Simulation summary

reaction Ru(CH2CHCHCH2)(PhEt)* → Ru(CH2CHCHCH)(PhEt)* + H* on Ru(0001) precovered with 7.5 CO per nm², 1.59 nm² cell, PhEt: ethylbenzene / harmonic transition-state theory on rev-vdW-DF2 (remark: this method missed its lab check on clean surfaces' barriers; may be too fast, as any rise to the separated fragments isn't counted) / log10 of the reaction probability per collision from the gas (300 °C, if the layer doesn't block it) 0.0